First-principles data

According to TM, Mo substituting for Ti in NiAs-type TiSe in P63/mmc (1 in 18) (remark: doubtful: it includes the strain energy of another functional's geometry) has an energy of substitution of 2.12 eV.
At the HSE06+D3 level, a 2D sheet of As2 Se1 Te2 in R-3m, No. 166 (3-layer) shows an ionization potential (IP) of 4.98 eV.
At the DFT (LDA) level, ordered Ru2Si1.5Ge1.5 in C222, No. 21 shows a calculated band-gap energy of 0.39 eV.
According to hybrid DFT (HSE06), Bi1 Mn1 Se3 in P2_1/m, No. 11 has a DOS within ~0.2 eV of EF of 0.264 states/eV per atom, a spin polarization P close to the Fermi level of 53.76 % and a highest spin magnetic moment among all atomic sites of 3.913 μB.
According to HISS, the (001) surface of CeTeCl in P4/nmm (8.1 Å film) has a magnetic moment of 0.33 μB per atom.
According to DFT (r2SCAN), a neutral rhodium-on-yttrium antisite defect in Ga6 Rh1 Y2 in P-3, No. 147 (27-atom supercell, referenced to the pure elements) has a formation energy E_f of 1.89 eV.
According to PET-OMat-S (machine-learned potential), the (10-10) surface of BaPd2Au in R-3m (6.7 Å film) has a surface energy γ of 0.90 J/m2.
At the DFT (r2SCAN) level, a (001)-oriented film of O3 Si1 V1 (film thickness ~10 Å, plane indexed on the ordered lattice, Se replacing the outermost O atoms) shows a highest spin magnetic moment among all atomic sites of 2.401 μB.
According to DFT (LDA), platinum-site iridium in A15 Mo3Pt in Pm-3n, No. 223 (25% Ir substitution) (remark: doubtful) has a DOS within ~0.4 eV of EF of 1.047 states/eV per atom.
At the PET-OMat-S (machine-learned potential) level, Ni1 Zn3 Zr2 in P6_3/mmc, No. 194 shows a bulk modulus B of 112 GPa.
According to DFT (LDA), Ta substituting for V (next to 3 N) in V8Ga2C3N3 in P-3m1 (12.5% Ta) has a DOS within ~0.4 eV of EF of 0.540 states/eV per atom.
At the PET-OMAD-S (machine-learned potential) level, Hf3N in R-3c shows a heat of formation of -1.07 eV atom⁻¹.
According to PET-OMAD-S (machine-learned potential), As7 Sb1 Sc10 Se2 in Pm, No. 6 has a cell volume per atom of 20.3 Å³/atom.
At the hybrid DFT (HSE06) level, In2 Ir1 La1(001) in Cmcm, No. 63 (t_film = 12.2 Å) (remark: doubtful: it includes the strain energy of another functional's geometry) shows a surface energy γ of 1.16 J/m2.
According to EAM (force field), Fe5 Ni1(010) in C2/m, No. 12 (t_film = 7.3 Å) (remark: not the ground state) has a surface energy γ of 1.71 J/m2.
At the HISS level, the (001) surface of Al5Se8 in F-43m (10.4 Å film) shows a DOS within ~0.2 eV of EF of 0.179 states/eV per atom.
At the hybrid DFT (HSE06) level, selenium-site tellurium (3-fold site) in Co4 In1 Se8 in I-4m2, No. 119 (1 out of 16) shows an energy of substitution of 0.18 eV.
According to LAK, delafossite LaCuO2 has a calculated largest gap near EF of 2.920 eV and a calculated energy gap between occupied and unoccupied states of 2.920 eV.
According to hybrid DFT (HSE06), Nb substituting for Sn in SnSi2Ge3 in P21 (1 in 4) has a calculated largest gap near EF of 0.627 eV, a calculated energy gap between occupied and unoccupied states of 0.627 eV, a net spin magnetisation per cell of 1 μB and a highest spin magnetic moment among all atomic sites of 0.757 μB.
At the DFT (r2SCAN) level, Sc1 Zn3 Zr2 in P4/mmm, No. 123 shows a cell volume per atom of 18.4 Å³/atom.
At the DFT (r2SCAN) level, ruthenium-site manganese (13-fold site) in Mo1 Ru3 Si2 in P4/mmm, No. 123 (1 out of 12) shows a unit cell dimension a of 2.866 angstrom, a unit cell dimension c of 9.454 angstrom, a ⟨d⟩ from the doped site to its 13 NNs of 2.666 angstrom and a ΔV/V (per-atom volumes) of -0.819 %.
According to DFT (r2SCAN), the (010) surface of Ag2CuAl4 in Imm2 (7.7 Å film) (remark: doubtful: the cells may differ in a second way, such as a distortion that only some of them made, so their differences needn't come from the stated change) has a mean nearest-neighbour (NN) spacing of 2.620 angstrom, a slab thickness d between the centres of the outermost atoms of 8.398 angstrom and a closest atom–atom distance of 2.501 angstrom.
According to revM11, Pt2 S4 Se2 Sn1 in P3m1, No. 156 has a calculated largest gap near EF of 5.168 eV and a calculated energy gap between occupied and unoccupied states of 5.168 eV.
According to DFT-PBEsol, titanium-site hafnium (13-fold site) in Ir1 Ti4 Zr1 in C2/m, No. 12 (1 out of 24) has an energy of substitution of 0.34 eV.
At the DFT (LDA) level, Ag7 Al1(100) in I4/mmm, No. 139 (t_film = 6.1 Å) shows a calculated band-gap energy of 0.00 eV.
According to DFT-PBEsol, silicon-site carbon in Ni2SiO4 spinel (1 out of 4) has an energy of substitution of 6.14 eV.
According to DFT (r2SCAN), a (101)-oriented film of Mn2 Ta3 W1 (slab thickness ca. 12 Å, Miller indices {310} referred to the underlying cubic lattice) (remark: doubtful) has an E_vac − EF of 4.04 eV.
According to hybrid DFT (HSE06), Cl2 H3 Rb5(100) in C2/m, No. 12 (t_film = 12.5 Å) has an electron affinity (EA) of 1.05 eV.
According to DFT-PBEsol, zinc-site magnesium in Al1 Ca2 Zn3 in P6_3/mmc, No. 194 (1 out of 18) has an energy of substitution of 0.39 eV.
According to DFT (r2SCAN), Fe3 Ge4 Mn4 Ni1 in Imm2, No. 44 has a magnetic moment of 1.66 μB per atom.
According to SG4, MoCu4 in I4/mmm has a DOS within ~0.2 eV of EF of 0.419 states/eV per atom.
According to DD-r2SCANH, trigonal KLiSO4 has a calculated largest gap near EF of 10.18 eV and a calculated energy gap between occupied and unoccupied states of 10.18 eV.